DFT results

We ran r2SCAN+D3(BJ) on a two-dimensional crystal of SnO2 and found that its electron affinity is 5.35 eV. When a neutral Mg vacancy (next to 3 Ge, 1 Ir, 4 Mg and 3 Pd) in Mg4IrPdGe2 in P-6m2 (supercell size: 32 atoms) is calculated with GGA-PBEsol, the near-Fermi-level density of states (DOS, window half-width ≈ 0.4 eV) is 0.269 states/eV per atom. When W5Ir4Ni (110) in P4/mmm (thickness t = 3.9 Å) is calculated with r²SCAN, the specific surface energy is 3.32 J/m^2. We ran GGA-PBEsol on a (010) slab of CoPt3Ni3 (around 7 Å in thickness, indices relative to the ordered structure's axes, outermost Pt exchanged for Pd) and found that its average distance from each atom to its closest neighbor is 2.477 angstrom, its distance between the outermost atomic planes is 5.875 angstrom and its first-neighbor distance from a substitutional site to the film's host atoms is 2.528 angstrom. We ran vdW-DF3-opt2 on Ga3Al2N2P3 (100) in I-4m2 (thickness t = 7.2 Å) (remark: doubtful: it includes the strain energy of another functional's geometry) and found that its specific surface energy is 0.97 J/m^2. When a neutral Pt-on-Pd antisite defect in a sheet of Pt3PdSe8 (supercell size: 48 atoms) is calculated with LDA, the calculated widest band gap in the vicinity of the Fermi level is 0.917 eV and the calculated occupied-unoccupied gap is 0.917 eV. We ran PET-OMAD-S (machine-learned potential) on a neutral Ba vacancy (site 2 of 2) in Ba3Zn4Ge2 in C2/m (27-atom supercell, elemental reference states) and found that its E_form is 2.62 eV. We ran HSE06 on BaY2O4 in Cmcm and found that its calculated widest band gap in the vicinity of the Fermi level is 4.411 eV and its calculated occupied-unoccupied gap is 4.411 eV.